[HSE06] LiRuF6 (lithium ruthenium fluoride) (P312), biaxially strained by +3% in the (11-20) plane: largest spin moment on one atom = 1.892 μB, energy relative to the unstrained cell = 3.762 meV/atom, mean in-plane stress, positive in tension = 1.484 GPa
[TASK] Na2NiO2 (sodium nickel oxide) (P-3m1): largest spin moment on one atom = 1.216 μB
[PBEsol] YCrF6 (yttrium chromium fluoride) (R-3): largest spin moment on one atom = 2.489 μB
[PBEsol] rhombohedral BiFeO3, biaxially strained by -1% in the (0001) plane: largest spin moment on one atom = 3.502 μB, energy relative to the unstrained cell = 2.361 meV/atom, mean in-plane stress, positive in tension = -3.151 GPa; vs measured: unstrained BiFeO3 (R3c): ordered moment = 3.8 μB (for Fe, approximate)